Simulation summary

We ran PBE0-D3(BJ) on the gas-phase reaction Ir(hfac)(CO)2 + NH3 → Ir(NH2)(CO)2 + Hhfac (hfac: hexafluoroacetylacetonato) (remark: not checked against measurements) and found that its molar enthalpy of reaction, Δ_rH_m, at 298 K is 128.1 kJ mol⁻¹ and its ΔrS(298 K, 1 bar) is 50 J/(mol K).
When a surface O atom (bonded to Ga, and to Hf of the adsorbate; level with the adsorbate-free surface's top heavy atom) beside the adsorbed product of the step O-H* + Hf(NMe2)4 → O-Hf(NMe2)3* + HNMe2 on GaAs(110) with one OH adsorbed at each top-layer Ga site and one H at each top-layer As site (θ = 0.74 nm⁻²) is calculated with r2SCAN ΔSCF on r2SCAN+rVV10 geometries (remark: its lab check passed, but had no case like this; the surface is metastable, as it has a lower form; the product may have lower forms), the E_B(O 1s) (adsorbate-free surface E_vac = 0, calibrated to one experimental line) is 534.33 eV.
We ran ωB97M-V/SMD//B3LYP-D4 with no outer waters on the aqueous species Pb(C3H4N2)(OH)(H2O)2⁺ (distorted seesaw, singlet, ligand bound by 1 ring N, protonated at ring N; ligand, in any protonation state: pyrazole) and found that its partial charge on Pb from IAO population analysis is 1.25 e, its intrinsic atomic orbital charge on the pyrazole ligand is 0.16 e, its IAO fragment charge of the hydroxido ligand is -0.62 e, its ⟨q_IAO⟩ of the H₂O ligands is 0.10 e and its intrinsic atomic orbital (IAO) charge of the most positive hydrogen is 0.423 e.
When a two-atom system of uncharged Be and Ta in free space (lowest potential curve found, separated-atom asymptote set to zero) is calculated with scalar-relativistic PBE0 (remark: not checked against measurements; lacks spin-orbit coupling, which matters here), the interaction potential at an internuclear distance of 2.2 Å is -1.211 eV.
When the v_Si–F_i pair in 4H-silicon carbide (4H polytype, charge -1, spin 1, on the hexagonal site of Si, about Cs symmetry, nucleus: Si with 4 C at 1.82 to 1.90 Å, 1.82 Å from the atom with the most spin, mean of 4 alike) is calculated with r2SCAN on HSE06 geometries (remark: the isotropic part lacks core polarization), the isotropic hyperfine constant a(²⁹Si) is 12.2 MHz and the ²⁹Si dipolar hyperfine coupling T (A∥ = a_iso + 2T) is 0.24 MHz.
When the point defect Cd_Si in beta-silicon nitride (spin magnetic moments of 2 and 1 μB in charge states 0 and -1, respectively) is calculated with DFT (r2SCAN) (remark: the spin is unsure; from an extrapolated curve; such values missed their lab check), the Franck–Condon relaxation energy in charge state 0 after a vertical transition from charge state -1 is 0.30 eV and the Huang–Rhys factor in charge state 0, starting from the geometry of charge state -1 is 3.7.
When gaseous Ru(OAc) (name: (acetato)ruthenium) is calculated with binary-encounter-Bethe (BEB) theory on Hartree-Fock orbitals with an ωB97M-V threshold (remark: not checked against measurements; Hartree-Fock's electronic state may differ from DFT's), the total cross section for ionization by electron impact at 8 eV is 0.00393 Å², the total cross section for ionization by electron impact at 10 eV is 0.290 Å², the total cross section for ionization by electron impact at 12 eV is 0.833 Å², the total cross section for ionization by electron impact at 15 eV is 2.20 Å², the total cross section for ionization by electron impact at 20 eV is 4.87 Å² and the total cross section for ionization by electron impact at 30 eV is 8.80 Å².
We ran hybrid DFT (HSE06) on Br on O's site in rutile TiO2 in P42/mnm (remark: this method missed its lab check on levels) and found that its spectral width of the emission at T = 300 K (h⁺ capture, initial q = 0) is 0.64 eV.